DFT results

formula; symmetry; system; functional; remark; result
Al₃Sc; Pm3̄m; B trapped at a vacancy of Sc, B coordination: 4 Al + 1 Sc, vacancy E_f included, B ref.: B₂H₆ with H₂ evolved, Sc ref.: pure element; DFT-r2SCAN; "not checked against measurements; a site further from the vacancy may bind it more"; "solution energy E_sol excluding zero-point energy 4.16 eV; solution energy E_sol including zero-point energy 3.81 eV"
polar orthorhombic (Pca21) ZrO2 with Al on 3.12% of the cation sites, Y on 3.12% of the cation sites and compensating vacancies on 1.56% of the O sites; -; stress-free, one quasi-random Zr30AlYO63 cell, uniform polarization reversal with the polar and spacer layers swapping roles; DFT-r2SCAN; "the same calculation in r2SCAN+rVV10 missed its lab check; real films switch at far lower fields"; "intrinsic coercive field from max. dE/dP along the path, forward switching 6.6 MV/cm; intrinsic coercive field from the maximum slope of the switching path, backward 4.3 MV/cm"